First-principles data

We ran hybrid DFT (HSE06) on Ga2BP3 [P3m1] and found that its calculated band gap E_g is 1.62 eV. We ran DD-r2SCANH on Na2SrOsO6 [Fm-3m] and found that its calculated band gap E_g is 2.76 eV.